Compound	Symmetry	Case	Method	Remark	Result
ZnO	-	defect pair of a Ga-on-Zn substitution and an Ag-on-Zn substitution, charge +1, spin 1/2, about C1 symmetry, nucleus: O with 3 Zn at 1.94 to 1.99 Å and 1 Ag at 2.08 Å, 2.08 Å from the atom with the most spin	r2SCAN on HSE06 geometries	in a test radical the isotropic part was over 25% off the all-electron value	¹⁷O isotropic hyperfine coupling constant -23.8 MHz; anisotropic ¹⁷O hyperfine coupling constant b (A∥ = a + 2b) -22.7 MHz
m-ZrO2	-	defect pair of a Cl-on-O substitution and a Ca-on-Zr substitution, charge 0, spin 1/2, on the O site with 3 Zr at a mean 2.09 Å, about C1 symmetry, nucleus: O with 3 Zr at 2.06 to 2.18 Å, 2.44 Å from the atom with the most spin	PBEsol on HSE06 geometries	this charge is never the stable one	¹⁷O isotropic hyperfine coupling constant -16.6 MHz; anisotropic ¹⁷O hyperfine coupling constant b (A∥ = a + 2b) -18.7 MHz; Voronoi atomic spin population ρ 0.118 electrons
m-HfO2	-	defect pair of an O vacancy and a W-on-Hf substitution, charge +2, spin 1, on the O site with 3 Hf at a mean 2.08 Å, about C1 symmetry, nucleus: O with 1 W at 2.02 Å and 3 Hf at 2.19 to 2.32 Å, 2.02 Å from the atom with the most spin	hybrid DFT (HSE06)	-	¹⁷O isotropic hyperfine coupling constant -4.06 MHz; anisotropic ¹⁷O hyperfine coupling constant b (A∥ = a + 2b) 2.80 MHz; oxygen-17 quadrupole coupling constant (QCC) -2.70 MHz; asymmetry parameter η 0.29; Voronoi atomic spin population ρ 0.070 electrons; integrated s spin density inside the atomic PAW sphere 0.001 electrons
MgO	-	defect pair of a Mg vacancy and a Sc-on-Mg substitution, charge 0, spin 1/2, about Cs symmetry, nucleus: O with 5 Mg at 2.00 to 2.06 Å, 3.06 Å from the atom with the most spin	hybrid DFT (HSE06)	HSE06, which gave the structure, may spread the hole too far	¹⁷O isotropic hyperfine coupling constant -3.47 MHz; anisotropic ¹⁷O hyperfine coupling constant b (A∥ = a + 2b) -6.02 MHz; oxygen-17 quadrupole coupling constant (QCC) 1.09 MHz; asymmetry parameter η 0.56; Voronoi atomic spin population ρ 0.034 electrons; integrated s spin density inside the atomic PAW sphere 0.001 electrons
β-Ga2O3	C2/m	defect pair of a Mg-on-Ga substitution and a C-on-O substitution, charge +2, spin 1/2, on the O site with 3 Ga at a mean 1.91 Å and the Ga site with 6 O at a mean 2.00 Å, about C1 symmetry, nucleus: O with 1 C at 1.37 Å and 2 Ga at 1.94 to 2.19 Å, 1.37 Å from the atom with the most spin	DD-PBE0 on HSE06 geometries	-	¹⁷O isotropic hyperfine coupling constant -8.68 MHz; anisotropic ¹⁷O hyperfine coupling constant b (A∥ = a + 2b) -15.1 MHz; oxygen-17 quadrupole coupling constant (QCC) -6.89 MHz; Voronoi atomic spin population ρ 0.082 electrons
sapphire (Al2O3)	-	defect pair of a Hf-on-Al substitution and a C-on-O substitution, charge 0, spin 1/2, about C1 symmetry, nucleus: O with 4 Al at 1.85 to 2.01 Å, 2.67 Å from the atom with the most spin	PBEsol on HSE06 geometries	-	¹⁷O isotropic hyperfine coupling constant -11.7 MHz; anisotropic ¹⁷O hyperfine coupling constant b (A∥ = a + 2b) -6.27 MHz; oxygen-17 quadrupole coupling constant (QCC) 2.52 MHz; Voronoi atomic spin population ρ 0.039 electrons
tetragonal SrTiO3	-	Ag-on-Ti substitution, charge 0, spin 1/2, about C1 symmetry, nucleus: O with 1 Ti at 1.85 Å, 1 Ag at 2.11 Å and 2 Sr at 2.58 to 2.64 Å, 2.11 Å from the atom with the most spin	DD-PBE0 on HSE06 geometries	this charge is never the stable one; some of the distortion may be the host's own	¹⁷O isotropic hyperfine coupling constant -78.7 MHz; anisotropic ¹⁷O hyperfine coupling constant b (A∥ = a + 2b) -30.2 MHz; oxygen-17 quadrupole coupling constant (QCC) -4.38 MHz; Voronoi atomic spin population ρ 0.185 electrons
alpha-quartz SiO2	P3221	defect pair of Cu in an interstitial position and a Zr-on-Si substitution, charge 0, spin 1/2, about C1 symmetry, nucleus: O with 1 Si at 1.59 Å and 1 Zr at 1.94 Å, 4.05 Å from the atom with the most spin	PBEsol on HSE06 geometries	this charge is never the stable one	¹⁷O isotropic hyperfine coupling constant -13.8 MHz; anisotropic ¹⁷O hyperfine coupling constant b (A∥ = a + 2b) -0.76 MHz; oxygen-17 quadrupole coupling constant (QCC) -2.47 MHz; Voronoi atomic spin population ρ 0.008 electrons
HfZrO4	Pc	Sc on Hf's site, polar orthorhombic phase, Hf and Zr in alternate (001) planes, charge 0, spin 1/2, about C1 symmetry, nucleus: O with 1 Hf at 2.02 Å, 1 Zr at 2.12 Å and 1 Sc at 2.16 Å, 2.69 Å from the atom with the most spin	r2SCAN on HSE06 geometries	a lower, rearranged state exists; in a test radical the isotropic part was over 25% off the all-electron value	¹⁷O isotropic hyperfine coupling constant -10.1 MHz; anisotropic ¹⁷O hyperfine coupling constant b (A∥ = a + 2b) -11.1 MHz
tetragonal GeO2	-	defect pair of a Ge vacancy and a Sb-on-Ge substitution, charge -2, spin 1/2, about C1 symmetry, nucleus: O with 3 Ge at 1.86 to 1.92 Å, 2.56 Å from the atom with the most spin	PBEsol on HSE06 geometries	-	¹⁷O isotropic hyperfine coupling constant -0.89 MHz; anisotropic ¹⁷O hyperfine coupling constant b (A∥ = a + 2b) -6.40 MHz; oxygen-17 quadrupole coupling constant (QCC) 6.92 MHz; Voronoi atomic spin population ρ 0.036 electrons